- Ca2AuN (R-3m): r²SCAN average volume of calcium atoms by Bader partitioning 13.2 Å³, average volume of gold atoms by Bader partitioning 33.7 Å³, average volume of nitrogen atoms by Bader partitioning 20.6 Å³
- Rb5Li6B11O22 (C2): r²SCAN average volume of rubidium atoms by Bader partitioning 27.0 Å³, average volume of lithium atoms by Bader partitioning 3.1 Å³, average volume of boron atoms by Bader partitioning 1.5 Å³, average volume of oxygen atoms by Bader partitioning 16.8 Å³
- ScHfIr (Pnma): r²SCAN average volume of scandium atoms by Bader partitioning 11.7 Å³, average volume of hafnium atoms by Bader partitioning 15.5 Å³, average volume of iridium atoms by Bader partitioning 32.8 Å³
- TiCu7Al5 (Imm2): r²SCAN average volume of titanium atoms by Bader partitioning 12.2 Å³, average volume of copper atoms by Bader partitioning 15.5 Å³, average volume of aluminum atoms by Bader partitioning 10.4 Å³
- Sc6Ni2Au (Immm): r²SCAN average volume of scandium atoms by Bader partitioning 14.7 Å³, average volume of nickel atoms by Bader partitioning 24.7 Å³, average volume of gold atoms by Bader partitioning 38.0 Å³
- SrCaY4S8 (R3m): r2SCAN+rVV10 average volume of strontium atoms by Bader partitioning 18.0 Å³, average volume of calcium atoms by Bader partitioning 15.8 Å³, average volume of yttrium atoms by Bader partitioning 15.5 Å³, average volume of sulfur atoms by Bader partitioning 35.9 Å³
- WNi2Rh6 (C2/m): r²SCAN average volume of tungsten atoms by Bader partitioning 12.9 Å³, average volume of nickel atoms by Bader partitioning 10.6 Å³, average volume of rhodium atoms by Bader partitioning 14.2 Å³
- KCuP3O9 (P1): r2SCAN+U average volume of potassium atoms by Bader partitioning 19.8 Å³, average volume of copper atoms by Bader partitioning 8.7 Å³, average volume of phosphorus atoms by Bader partitioning 3.0 Å³, average volume of oxygen atoms by Bader partitioning 16.4 Å³
- NaBa2Fe2N3 (C2/c): r²SCAN average volume of sodium atoms by Bader partitioning 9.4 Å³, average volume of barium atoms by Bader partitioning 27.1 Å³, average volume of iron atoms by Bader partitioning 15.7 Å³, average volume of nitrogen atoms by Bader partitioning 16.6 Å³
- BaLaMnTe4 (P21/m): r2SCAN+rVV10 average volume of barium atoms by Bader partitioning 28.5 Å³, average volume of lanthanum atoms by Bader partitioning 23.6 Å³, average volume of manganese atoms by Bader partitioning 15.2 Å³, average volume of tellurium atoms by Bader partitioning 42.6 Å³
- Cs2Y6N2Te7 (C2/m): r2SCAN+rVV10 average volume of cesium atoms by Bader partitioning 39.5 Å³, average volume of yttrium atoms by Bader partitioning 15.9 Å³, average volume of nitrogen atoms by Bader partitioning 17.0 Å³, average volume of tellurium atoms by Bader partitioning 49.0 Å³
- Zr5Sn3C (P63/mcm): r²SCAN average volume of zirconium atoms by Bader partitioning 15.8 Å³, average volume of tin atoms by Bader partitioning 29.6 Å³, average volume of carbon atoms by Bader partitioning 14.4 Å³
- AgAsSe3F6 (C2/m): r2SCAN+rVV10 average volume of silver atoms by Bader partitioning 20.5 Å³, average volume of arsenic atoms by Bader partitioning 5.0 Å³, average volume of selenium atoms by Bader partitioning 24.6 Å³, average volume of fluorine atoms by Bader partitioning 14.0 Å³
- LiSi (lithium monosilicide) (I41/a): r²SCAN average volume of lithium atoms by Bader partitioning 3.6 Å³, average volume of silicon atoms by Bader partitioning 27.5 Å³
- Y3In11 (Immm): r²SCAN average volume of yttrium atoms by Bader partitioning 19.5 Å³, average volume of indium atoms by Bader partitioning 27.6 Å³
- Cs2BaSnO4 (I-4): r2SCAN+rVV10 average volume of cesium atoms by Bader partitioning 35.2 Å³, average volume of barium atoms by Bader partitioning 27.4 Å³, average volume of tin atoms by Bader partitioning 14.7 Å³, average volume of oxygen atoms by Bader partitioning 19.4 Å³
- Ca2Sc2Si2O (I4/mmm): r²SCAN average volume of calcium atoms by Bader partitioning 14.9 Å³, average volume of scandium atoms by Bader partitioning 10.9 Å³, average volume of silicon atoms by Bader partitioning 39.3 Å³, average volume of oxygen atoms by Bader partitioning 12.9 Å³
- vacancy-ordered double perovskite Rb2HfCl6 (Fm-3m): r2SCAN+rVV10 average volume of rubidium atoms by Bader partitioning 27.5 Å³, average volume of hafnium atoms by Bader partitioning 11.2 Å³, average volume of chlorine atoms by Bader partitioning 30.9 Å³
- Y5Rh2Ag (I4/mcm): r²SCAN average volume of yttrium atoms by Bader partitioning 19.2 Å³, average volume of rhodium atoms by Bader partitioning 32.0 Å³, average volume of silver atoms by Bader partitioning 38.9 Å³
- FePd8Al2 (C2/m): r²SCAN average volume of iron atoms by Bader partitioning 11.2 Å³, average volume of palladium atoms by Bader partitioning 17.1 Å³, average volume of aluminum atoms by Bader partitioning 5.9 Å³
- YCo6Ga6 (Immm): r²SCAN average volume of yttrium atoms by Bader partitioning 14.2 Å³, average volume of cobalt atoms by Bader partitioning 12.7 Å³, average volume of gallium atoms by Bader partitioning 14.7 Å³
- IrCuB (Fdd2): r²SCAN average volume of iridium atoms by Bader partitioning 16.8 Å³, average volume of copper atoms by Bader partitioning 11.7 Å³, average volume of boron atoms by Bader partitioning 6.6 Å³
- C8H6Br2CdN4 (Cmcm): r2SCAN+rVV10 average volume of cadmium atoms by Bader partitioning 16.1 Å³, average volume of carbon atoms by Bader partitioning 11.0 Å³, average volume of nitrogen atoms by Bader partitioning 14.7 Å³, average volume of hydrogen atoms by Bader partitioning 5.2 Å³, average volume of bromine atoms by Bader partitioning 36.1 Å³
- BaLa2WO7 (P21/c): r²SCAN average volume of barium atoms by Bader partitioning 22.7 Å³, average volume of lanthanum atoms by Bader partitioning 17.9 Å³, average volume of tungsten atoms by Bader partitioning 8.6 Å³, average volume of oxygen atoms by Bader partitioning 13.5 Å³
- NaCuTiSeS2 (Cmcm): r²SCAN average volume of sodium atoms by Bader partitioning 9.7 Å³, average volume of copper atoms by Bader partitioning 12.3 Å³, average volume of titanium atoms by Bader partitioning 9.4 Å³, average volume of selenium atoms by Bader partitioning 28.1 Å³, average volume of sulfur atoms by Bader partitioning 27.8 Å³
- mu-Nb6Fe7: r²SCAN average volume of niobium atoms by Bader partitioning 15.7 Å³, average volume of iron atoms by Bader partitioning 13.4 Å³
- Sr3Ni6Si2P4 (Immm): r²SCAN average volume of strontium atoms by Bader partitioning 17.7 Å³, average volume of nickel atoms by Bader partitioning 13.1 Å³, average volume of silicon atoms by Bader partitioning 17.3 Å³, average volume of phosphorus atoms by Bader partitioning 20.7 Å³
- CuAl (Pm-3m): r²SCAN average volume of copper atoms by Bader partitioning 18.1 Å³, average volume of aluminum atoms by Bader partitioning 7.8 Å³
- CeMnNi4 (F-43m): r²SCAN average volume of cerium atoms by Bader partitioning 17.5 Å³, average volume of manganese atoms by Bader partitioning 13.1 Å³, average volume of nickel atoms by Bader partitioning 13.0 Å³
- Ru2MnSi (P4/mmm): r²SCAN average volume of ruthenium atoms by Bader partitioning 15.5 Å³, average volume of manganese atoms by Bader partitioning 9.2 Å³, average volume of silicon atoms by Bader partitioning 10.6 Å³
- C8H4Cl12CuN6 (P-1): r2SCAN+rVV10 average volume of copper atoms by Bader partitioning 11.4 Å³, average volume of carbon atoms by Bader partitioning 5.9 Å³, average volume of nitrogen atoms by Bader partitioning 15.0 Å³, average volume of hydrogen atoms by Bader partitioning 3.9 Å³, average volume of chlorine atoms by Bader partitioning 28.8 Å³
- NiAl3 (nickel trialuminide) (P42/n): r²SCAN average volume of nickel atoms by Bader partitioning 27.5 Å³, average volume of aluminum atoms by Bader partitioning 9.7 Å³